DFT results

At the r²SCAN+rVV10 level, amorphous Si60C40 at 2.468 g/cm³ (remark: a learned potential made the glass) shows a harmonic heat capacity (500 K) of 0.968 J/(g K) and a harmonic heat capacity (600 K) of 1.02 J/(g K).